Crystal & System & Theory & Remark & Result \\
\hline
O_i point defect near the interface of a-SiO$_2$ on a-InGaZnO$_4$ & 0.4 Å into the amorphous InGaZnO4 from interface 2, bonded to 1 O + 1 Si at charge +1, bonded to 1 Si + 1 Zn at charge -2 & r²SCAN & one site in one model; the defect moves or rebonds away from this site; the same calculation in HSE06 missed its lab check & effective correlation energy U (charge 0) 0.98 eV \\
elementary step CH$_2$CHCCH* → CH$_2$CHCC* + H* on β-Mo$_2$N(001) (Mo/N termination) & - & RPBE//rev-vdW-DF2 & not checked against measurements; the program warned about an electronic state & reaction energy (each species adsorbed separately) -0.01 eV \\
aqueous HF + HCl etch step that breaks the Si-O bond of the SiO$_2$ model cluster Si(OH)$_3$-OSiH$_3$ & microsolvated by 3 additional H2O, c(preassociated etchant) = 1 mol/L, associative path & PBE0-D3(BJ)/SMD//B3LYP-D4 & this method missed its lab check; in ωB97M-V/SMD it lies below a neighboring minimum, so is no barrier from that side & Gibbs energy of the third transition state relative to the separated reactants (Si-O breaks, 25 °C) 37.5 kJ/mol \\
free pair of neutral helium and scandium atoms & energetically lowest electronic state obtained & scalar-relativistic r2SCAN & - & energy of the next electron configuration found above the lowest (0.8 Å apart) 0.02 eV; energy of the next electron configuration found above the lowest (0.9 Å apart) 0.07 eV; energy of the next electron configuration found above the lowest (1 Å apart) 0.08 eV; energy of the next electron configuration found above the lowest (1.1 Å apart) 0.09 eV; energy of the next electron configuration found above the lowest (1.2 Å apart) 0.09 eV; energy of the next electron configuration found above the lowest (1.3 Å apart) 0.11 eV \\